Simulation summary

When Ba3In2Sb4 in #12 is calculated with RPBE, the volume is 39.2 Å³/atom.

When Be3HgS2Se2 in R3m is calculated with PBEsol, the theoretical Eg (direct) is 0.453 eV.

We ran PBE on WMoN2 in P-6m2 and found that its density of states within about 0.4 eV of the Fermi energy is 0.561 states/eV per atom.

When a neutral vacant Si site (Va_Si) in Pd6GeSi2 in #157 (calculated in a cell of 27 atoms) is calculated with LAK, the density of states within about 0.4 eV of the Fermi energy is 0.319 states/eV per atom.